First-principles data

Crystal  Functional  TS Hf···N distance (bond cleavage) [Å]  Magnitude of the imaginary vibrational wavenumber at the saddle point, slab kept rigid [cm⁻¹]  net QTAIM charge on the adsorbate in the transition state [e]  ZPE correction to the forward barrier [eV]
reaction Hf(HN(CH3)2)CpN* → HfCpN* + HN(CH3)2* on Hf/N-terminated HfN(100)  rev-vdW-DF2  2.60  128  -0.52  -0.04